OsLaBa$_{2}$O$_{6}$ (#12)
functional: DFT (r2SCAN)
calculated density: 7.35 g/cc
formation energy with respect to competing phases: -42 meV per atom
cohesive energy per atom: 5.99 eV atom⁻¹

Cu$_{2}$YNa$_{3}$Se$_{4}$ (#11)
functional: a learned potential, harmonic, on a structure that the potential relaxed and DFT didn't
wavenumber of the lowest-lying q = 0 optical phonon computed with an ML potential (negative for an unstable mode): 39 cm⁻¹
ω$_{max}$(Γ) (MLIP, no LO-TO splitting): 254 cm⁻¹
phonon ω$_{min}$ over cell-doubling q (ML potential, < 0 if imaginary): 23 cm⁻¹
most negative phonon frequency (MLIP, 0 if no imaginary modes): 0 cm⁻¹
upper limit of the phonon spectrum predicted by an ML potential: 267 cm⁻¹
mean phonon frequency ⟨ω⟩ (MLIP): 137 cm⁻¹

Sr2PI (R-3m)
functional: DFT (r2SCAN)
calculated density: 3.97 g/cc
formation energy with respect to competing phases: -78 meV per atom
cohesive energy per atom: 3.74 eV atom⁻¹

Ca2 Cr1 O6 Ru1 (R-3, #148)
functional: r²SCAN+U
calculated density: 4.93 g/cc
formation energy with respect to competing phases: 19 meV per atom